Simulation summary

* Ga2AsSb (P3m1): GGA-PBE lowest optical phonon at the zone centre (negative if imaginary) 44.79 cm⁻¹